Calculated properties

## pristine Cu(111), surface Cu atom (bonded to 9 Cu, and to Al of the adsorbate; level with the adsorbate-free surface's top heavy atom; one of 3 alike) beside the adsorbed product of the step AlMe2* → AlMe* + Me* (earlier: AlMe3 monomer dissociates at its bond to Me), areal coverage of 1.14 per square nanometer
r2SCAN on r2SCAN+rVV10 geometries results
remark: the product may have lower forms
ground-state q_Bader(Cu): -0.34 e
Q_Bader of Cu (final state, incl. core-hole charge): 0.18 e
spread of initial-state Cu 2p3/2 binding-energy shifts over like sites (maximum minus minimum): 0.11 eV